DFT results

Crystal; Symmetry; Functional; Imaginary part of the dielectric constant due to interband transitions at 0.5 eV; Imaginary part of the dielectric constant due to interband transitions at 0.75 eV; Imaginary part of the dielectric constant due to interband transitions at 1 eV; Imaginary part of the dielectric constant due to interband transitions at 1.25 eV; Imaginary part of the dielectric constant due to interband transitions at 1.5 eV; Imaginary part of the dielectric constant due to interband transitions at 2 eV
monoclinic Ni₂Sb₃Te; Pm, #6; DFT-r2SCAN; 40; 25; 23; 27; 31; 30